Calculated properties

Within the learned potential PET-OMATPES, triclinic BiCr2CuO6 in P1 is found to have a height above the crystal of the lowest other structure found, in a learned potential at its own relaxed structures of -39 meV per atom. Within the learned potential PET-OMATPES, rhombohedral Cr2Mn3O8 in R-3m is found to have a height above the crystal of the lowest other structure found, in a learned potential at its own relaxed structures of -153 meV per atom. orthorhombic AlCrO4V in Imma was studied in the learned potential PET-OMATPES, where its height above the crystal of the lowest other structure found, in a learned potential at its own relaxed structures equals 87 meV per atom. monoclinic AlIrSi in P21/m was studied in the learned potential PET-MAD, where its height above the crystal of the lowest other structure found, in a learned potential at its own relaxed structures equals -121 meV per atom.